Compound & Case & Functional & Remark & Δ$_r$E for separately adsorbed species [eV] \\
\hline
the reaction BH3* → BH2* + H* on Ru(0001) precovered with 6.9 Cl per nm² & 1.02 nm² cell & r2SCAN+rVV10//rev-vdW-DF2 & not checked against measurements & -0.42 \\
reaction Co(EtCp)2* + H* → Co(EtCp)* + EtCpH* on Co(0001) & EtCpH: 1-ethylcyclopentadiene & RPBE//rev-vdW-DF2 & this method puts whole depositions too far uphill & -0.29 \\